* CaSc4Pd5, thin (110)-oriented layer, about 9 Å thick (on the ordered crystal's own axes), with Ba for the outermost Ca: HSE12s density of states within about 0.2 eV of the Fermi energy 0.552 states/eV per atom
* La2Ni4P3 (space group I-4m2), (100) surface, 5.9 Å film: HSE06 density of states within about 0.2 eV of the Fermi energy 0.433 states/eV per atom
* LaNiCuSi2 (space group P4/nmm), (100) surface, 4.1 Å film: r2SCAN+rVV10 density of states within about 0.2 eV of the Fermi energy 0.390 states/eV per atom
* BaPt3 (space group R-3m, no. 166), (10-10) surface, 3.9 Å film: PBEsol density of states within about 0.2 eV of the Fermi energy 0.796 states/eV per atom